Simulation summary

At the r²SCAN level, YbOsO3 (Cmcm) shows a site moments (Yb) of 0.55 μB.

At the r²SCAN level, Sn$_3$Pt$_4$NiLa$_2$ (P$\bar{4}$m2, No. 115) shows a site moments (Ni) of 0.23 μB.

According to r2SCAN+U, MnVAsO6 (P-31c) has a site moments (Mn) of 4.26 μB and a site moments (V) of 0.17 μB.

At the r²SCAN level, Mg2FeNi5B2 (P4/mbm) shows a site moments (Fe) of 3.05 μB.